a free-standing ZrO$_{2}$ slab (parent phase: polar orthorhombic Pca21, orientation: (111), cation layers: 5) (polar direction c, 46 Å² surface cell with 1 H⁺ attached to the negative face and 1 F⁻ to the positive face) was studied in r²SCAN+rVV10 (remark: not checked against measurements), where its cation interlayer distance d_1,2, counted from the positive polar face equals 2.970 Å, its cation interlayer distance d_2,3, counted from the positive polar face equals 2.962 Å, its cation interlayer distance d_3,4, counted from the positive polar face equals 2.970 Å and its cation interlayer distance d_4,5, counted from the positive polar face equals 2.954 Å.
Within r²SCAN+rVV10, an unsupported (111) nanosheet comprising 4 cationic layers of c-HfO$_{2}$ (Fm-3m) (bare slab, symmetry preserved) (remark: not checked against measurements; keeps its phase only while its symmetry is held) is found to have a d_1,2 (cation layers numbered from the surface, mean of both surfaces) of 2.864 Å and a d_2,3 (cation layers numbered from the surface, mean of both surfaces) of 2.932 Å.